Calculated properties

Mg2Sc2Cu4B (I4/mmm, no. 139) was studied in PBEsol, where its enthalpy of formation equals 0.0 eV per atom.
AgBr3 (R-3m, no. 166) was studied in BEEF-vdW, where its atomic volume equals 34 A^3/atom.
W2GeC (P63/mmc, no. 194) was studied in vdW-DF2, where its density of electronic states g(E) within roughly 0.2 eV on either side of the Fermi level equals 0.562 states/eV per atom.
RhPtAl2 (Pmmm, no. 47) was studied in PBEsol (remark: without LO-TO splitting), where its ω_max(Γ) equals 395 1/cm.